## amorphous SiO2 after drying, with 1.4 free OH/nm² and exposed, strained Si centers, C atom (in C5H9O2; bonded to 2 O and C) of reacted tBuCOOH (split into C5H9O2 (on Si) and H (on O)), adsorbed at an areal density of 0.69/nm²
r²SCAN+rVV10 results
remark: one small patch, and a learned potential made the glass; the surface is metastable, as it has a lower form; other products may be lower
minimum C–O bond length: 1.21 Å
longest C–O bond length: 1.35 Å
r(C-C): 1.51 Å
vertical position with respect to the top non-H surface atom prior to adsorption: 0.9 Å